DFT results

- La3Au7Ge4(010) slab (#12): DFT (r2SCAN) work function 3.91 eV
- SrNi4Sn2 (#140): DFT-LDA volume 16.1 Å³/atom
- Cu3Mn3Te8 (#166): r2SCAN+rVV10 largest atomic moment 3.80 μB, magnetisation 0.34 T, size of the spin polarisation at Fermi level 21 %, lead of parallel spins over the best other order 32 meV per magnetic atom
- Sc4AsSe3(102) slab (#47): r2SCAN+rVV10 surface energy 0.73 J/m2
- Zr2TiC3 (#164), dilute Mg impurity: DFT (r2SCAN) heat of solution of Mg 2.48 eV, heat of solution of Mg at saturation 2.48 eV, change of volume by one atom of Mg -1.4 Å³
- Cs2HgSnTe4 (#121): r2SCAN+rVV10 energy of the cheapest swap of two unlike atoms 0.57 eV
- Sb3AsSe6(01-18) slab (#146): DFT (r2SCAN) surface energy 0.17 J/m2
- SrO3 (Aea2): DFT (r2SCAN) theoretical band gap 2.84 eV
- DyHf4O2N4 (Cmcm), (130) surface: DFT (r2SCAN) work function 2.12 eV
- Ag8PdGa7O16 (C2/m): DFT (r2SCAN) bulk modulus 157 GPa
- Ba2SiTe4 (#11): DD-RSH-CAM with spin-orbit coupling theoretical band gap 2.02 eV
- BaHfSe3(011) slab (#2): r2SCAN+rVV10 ionization energy 4.55 eV
- ScTiGe4(111) slab (#38): r2SCAN+rVV10 surface energy 1.42 J/m2
- orthorhombic CaZrO3 (Pnma): DD-r2SCANH with spin-orbit coupling excess of the least direct gap over the band gap by DD-r2SCANH 0.00 eV
- ScRuSn (#189): DFT (r2SCAN) energy of formation -0.57 eV/atom
- SrAg2GeS4 (#23): r2SCAN+rVV10 bulk modulus 53 GPa
- ZrTi2O6(10-11) slab (#162): DFT (r2SCAN) surface energy 0.91 J/m2
- CdPdTeO6 (#163): r2SCAN+rVV10 volume 12.2 Å³/atom
- iridarsenite (IrAs2), hydrogen interstitial defect: the study of a defect in DD-RSH-CAM (with r2SCAN's lattice and size correction) defect's donor level by DD-RSH-CAM, below the conduction-band bottom 0.22 eV, defect's deepest level by DD-RSH-CAM, from the nearer band edge 0.22 eV
- NiRhP(110) slab (#129), without spin polarization: DFT (r2SCAN) work function 4.80 eV
- Zr2BS (#194): DFT (PBEsol) bulk modulus 155 GPa
- LuCuTe2 (#156): r2SCANh theoretical band gap 1.41 eV
- sulvanite Cu3NbTe4: the study of doping limits (r2SCAN+rVV10, against HSE06's band edges) n-type doping limit below the conduction-band bottom 0.01 eV, p-type doping limit above the valence-band top -0.19 eV
- Cd2OSe (#122): DFT (r2SCAN) shear modulus 15 GPa, Young's modulus 43 GPa